First-principles data

the gas-phase dissociative ionization e⁻ + CH2I → CH2 + I⁺ + 2 e⁻; B2GP-PLYP-D3(BJ)//ωB97X-D3(BJ) (remark: not checked against measurements); thermochemical onset at 0 K: 13.00 eV
amorphous InGaZnO_x (In/Ga/Zn molar ratio 2/1/3), O atom (bonded to 2 In and 2 Zn; 3.54 Å from the defect) at interstitial H (charge +1; as a hydroxyl; nearest metals Zn at 2.4 Å, Zn at 2.4 Å, In at 2.7 Å, In at 2.8 Å and In at 2.8 Å); r²SCAN (remark: not checked against measurements; a learned potential made the glass; without the cell's charged background, about 0.2 eV higher per unit of positive charge; with the core hole its sign may differ); initial-state ΔBE(O 1s) vs. the O mean in the defect-free film: -0.02 eV; O 1s binding energy shift without final-state effects, relative to the same atom in the absence of the defect: 0.03 eV
β-Si3N4(0001) with 6.0 NH2/nm² and 6.0 NH/nm², band of the antisymmetric N-H stretch of hydrogen-bonded NH2 bonded to Si (one mode per cell) at the reacting site after the step N-H* + Hf(NEtMe)4 → N-Hf(NEtMe)3* + HNEtMe, cell area 1.5 nm²; r2SCAN+rVV10 (remark: such values missed their lab check in r2SCAN+rVV10; the product may have lower forms); harmonic frequency: 3567 cm^-1; harmonic wavenumber ν̃ of the deuterated analogue (D instead of H): 2621 cm^-1
polar orthorhombic (Pca21) Hf0.5Zr0.5O2 with Bi on 12.5% of the cation sites and compensating vacancies on 3.12% of the O sites, stress-free, one quasi-random Hf14Zr14Bi4O62 cell, uniform polarization reversal with oxygen crossing the cation planes, through Pbcm; PBEsol (remark: not checked against measurements); energy barrier for polarization reversal: 158.4 meV per formula unit; energy of the switched state relative to the initial state, with the dopant sites unchanged: 28.3 meV per formula unit; spontaneous polarisation along c, taken as half the switched charge: 70.4 μC cm⁻²
Al (Fm-3m), Hf on Al's site; r²SCAN; relaxation volume in a 216-site supercell: 8.2 Å^3; distance from the point-defect atom to the closest aluminum atom: 2.86 Å
gas-phase dissociative electron attachment e⁻ + MoCpH(CO) → MoH(CO)⁻ + Cp; B2GP-PLYP-D3(BJ)//ωB97X-D3(BJ) (remark: not checked against measurements; a ground state's spin is unsure; spin-contaminated); thermochemical onset at 0 K: 3.55 eV
oxidation of the Si-Si bond in the silicon cluster model Si(SiH3)(OH)2-SiH3 by aqueous H2O2/HF, 3 more explicit waters, c(etchant) = 1 mol/L, etchant preassembled, oxidation in multiple steps; LC-ωPBE-D3(BJ)/SMD//B3LYP-D4 (remark: this method missed its lab check); G(reactant complex) − G(separated reactants) at 25 °C: 14.1 kJ/mol; free energy of TS1 (Si–O formation with H transfer) relative to the isolated reactants at 25 °C: 74.0 kJ/mol; free energy of the adduct intermediate relative to the isolated reactants at 25 °C: 71.2 kJ/mol; relative Gibbs energy of TS2 at 25 °C (forming Si–O, breaking Si–Si and O–O, 2 H transfers, separated reactants = 0): 107.5 kJ/mol; Gibbs free energy change from the separated reactants to the product complex at 25 °C: -527.8 kJ/mol
H loss from adsorbed Mo(NH2)(PF3)3 to give Mo(NH)(PF3)3* and H* on β-Mo2N(001) with Mo/N termination; rev-vdW-DF2; N-H bond length in the transition state (breaking bond): 1.32 Å; imaginary frequency of the transition state (magnitude, rigid slab): 1079 cm^-1; net charge on the adsorbate at the saddle point (Bader partitioning): -1.09 e; ΔZPE‡ (forward): -0.19 eV
Ge(100)-(2×1), with one H on each dimer atom, PH3 adsorbed, 1.28 nm² cell; transition-state theory on HSE06-D3(BJ)//r2SCAN+rVV10 (remark: not checked against measurements); 150 °C rate constant for desorption as the intact molecule, as log10(k/s⁻¹): 11.6; 250 °C rate constant for desorption as the intact molecule, as log10(k/s⁻¹): 12.1; 350 °C rate constant for desorption as the intact molecule, as log10(k/s⁻¹): 12.4; 450 °C rate constant for desorption as the intact molecule, as log10(k/s⁻¹): 12.7
Si–O bond cleavage in Si(OH)2F-OSi(OH)3 (a cluster model of SiO2) by HF2⁻ in aqueous solution, with 3 extra explicit water molecules and 1 M etchant, via an associative route; ωB97M-V/SMD//B3LYP-D4 (remark: this method missed its lab check; in ωB97M-V/SMD it lies below a neighboring minimum, so is no barrier from that side); G_rel of the 2nd TS (H transfer, 25 °C, reference: reactants at infinite separation): 14.6 kJ/mol
gaseous BiH; PBE0-D3(BJ) (remark: spin-orbit coupling is treated only roughly); molecular dipole moment: 0.66 D; HOMO eigenvalue: -6.15 eV; computed ε_LUMO − ε_HOMO: 3.42 eV; ZPE: 10.8 kJ/mol; standard entropy S° at 298 K: 214 J/(mol K); wavenumber of the strongest IR-active mode in the harmonic approximation: 1811 cm^-1
wurtzite GaN co-doped with Ca (33.3% of cation sites) and Nb (16.7% of cation sites), zero stress, one Ga24Ca16Nb8N48 special quasirandom structure (SQS); r2SCAN+rVV10 (remark: not checked against measurements); c-axis longitudinal acoustic velocity with piezoelectric stiffening: 4.82 km/s
gas-phase reaction SnH2(py) → SnH2 + pyridine, py: pyridine; a collision-limit estimate on PBE0-D3(BJ) (remark: not checked against measurements); upper-bound log10 k(p→∞) at 200 °C, with k in s⁻¹: 6.2; upper-bound log10 k(p→∞) at 300 °C, with k in s⁻¹: 8.1; upper-bound log10 k(p→∞) at 400 °C, with k in s⁻¹: 9.4
Al4Ca intermetallic (I4/mmm, #139), randomly placed Ca vacancies, 6.0 defects per 100 lattice sites, i.e. 30% of the Ca sublattice, static lattice, directionally averaged; r2SCAN + Kubo-Greenwood on PBEsol geometries (remark: not checked against measurements; the extrapolation to zero broadening is over 20% unsure; may be somewhat high, as the method gives the perfect crystal a resistivity too; a cell changed shape, which a film might not allow); residual resistivity ρ0: 19.0 uOhm cm; ρ_res/c (c = defect concentration): 3.2 μΩ cm per % of sites
clean Ru(0001), reaction OctPO3H2 → C8H18O3P* + H* (by C-H scission; OctPO3H2 = octylphosphonic acid), 1.57 nm² supercell; RPBE//r2SCAN+rVV10 (remark: not checked against measurements); reaction energy to the adsorbed products relative to the separated reactants (annealed surface): 0.76 eV
the aqueous cleavage of the Mo-O bond of MoO2(OH)-OMoO2OH (a cluster model of MoO3) by H3PO4, 3 further explicit waters, etchant at 1 mol/L, a path on which the metal first binds the new group; ωB97M-V/SMD//B3LYP-D4 (remark: this method missed its lab check; the change with temperature is unreliable; the metal has fewer neighbors than in many solids, so may react far more easily than its film; the metal may hold too few waters; ωB97M-V's barriers on metals are below measured ones; forms with a further bridge, which can be much lower, were left out); Gibbs free energy of activation ΔG‡ at 80 °C for the greatest climb from the reactants or any previously reached minimum: 42.1 kJ/mol; log10 k (Eyring, per bond, k in s⁻¹, 80 °C, 1 M etchant): 6.6; Gibbs free energy of activation ΔG‡ at 160 °C for the greatest climb from the reactants or any previously reached minimum: 62.8 kJ/mol; log10 k (Eyring, per bond, k in s⁻¹, 160 °C, 1 M etchant): 5.4
hydrogenated amorphous silicon carbonitride (SiCN:H) with 39% H (modelled as Si36N22C28H54), reaction Si-H + HF → Si-F + H2 of one molecule with one Si-H bond, at one 1.47 Å bond picked as typical, with the attacked Si bonded to 1 H and 3 N, and the leaving H to 1 Si, before the molecule comes; r2SCAN+rVV10 (remark: the glass is a bond-switching model); Bader charge on Si at the site of attack: 2.98 e; net atomic charge of the leaving H from Bader analysis: -0.66 e
the reaction Al(acac)(CH3)* → Al(acac)* + CH3* on Rh(111), acac: acetylacetonate; optB88-vdW//rev-vdW-DF2 (remark: the same calculation in rev-vdW-DF2 missed its lab check); forward activation barrier from the adsorbed reactant: 0.69 eV
amorphous HfO2 surface bearing 6.7 OH groups per nm², reaction O-H* + MoO2Cl2 → O-MoO2Cl* + HCl at a full inhibitor layer of butanethiol (bound by BuSH + OH* → C4H9S* + H2O; 3.3 per nm²), 1.19 nm² periodic slab, gas held at 10 Pa; transition-state theory on rev-vdW-DF2//r2SCAN+rVV10 (remark: not checked against measurements; from a constrained structure, not a true saddle; one patch of a glass that a learned potential made; the top may be a constrained point on the way into the layer; with estimated vibrations); log₁₀ of the net reaction rate per surface site (s⁻¹) at 250 °C, side reactions ignored: -0.7; log₁₀ of the net reaction rate per surface site (s⁻¹) at 400 °C, side reactions ignored: -0.7; log₁₀ of the net reaction rate per surface site (s⁻¹) at 550 °C, side reactions ignored: -0.7
CH2CCHC* dissociation to CH2CCC* + H* on the NiSi(111) surface exposing both Ni and Si; harmonic transition-state theory on RPBE//rev-vdW-DF2; log10(kf/s⁻¹) at 200 °C: -2.8; log10(kf/s⁻¹) at 300 °C: 0.1; log10(kf/s⁻¹) at 400 °C: 2.1; log10 of the reverse rate coefficient in s⁻¹ per surface site at 300 °C, for unit coverages of the reacting species: -1.4
gas-phase reaction Al(CH3CH(CH2)CH3)F2 → Al(CH3CH(CH2)CH3)F + F; a collision-limit estimate on ωB97M-V//PBE0-D3(BJ) with Lindemann falloff (remark: not checked against measurements); upper-limit log10 k (k in s⁻¹) at 300 °C with 100 Pa of N2 as bath gas: -43.0
pristine (0001) facet of α-phase Al2O3, Cl atom (bonded to Mo; one of 2 alike) of intact adsorbed MoOCl4, 0.73 nm⁻² coverage; r2SCAN ΔSCF on r2SCAN+rVV10 geometries (remark: its lab check passed, but had no case like this; partly dissociated, with a bond stretched by over 18%; a bond of the surface opens; less sure, as electrons probably drifted into a level that the hole pulls down; a charge-transfer final state, so the main line may lie higher); Cl 2p3/2 binding energy (referenced to the vacuum level of the adsorbate-free surface, calibrated to one measured line): 204.17 eV
8-formula-unit anatase TiO2 supercell with 1 Zr substituted for Ti, fully optimized at 0 GPa, P-42m space group; r2SCAN+rVV10 (remark: not checked against measurements); avg. bond distance for Ti: 1.949 Å; Ti effective coordination number: 5.9; avg. bond distance for Zr: 2.060 Å; Zr effective coordination number: 5.9
AlCl3 adsorbed on amorphous SiO2 with 4.1 OH per nm², coverage 0.69 per nm², intact; r2SCAN+rVV10 (remark: one small patch, and a learned potential made the glass; the surface is metastable, as it has a lower form); net atoms-in-molecules (Bader) charge on the adsorbate: 0.04 e; ΔE_vac on adsorption: 0.59 eV